Computed values

When Cs3AuSeS [R3c] is calculated with HLE16, the directional harmonic mean hole mass ⟨1/mh*⟩⁻¹ is 3.526 m0.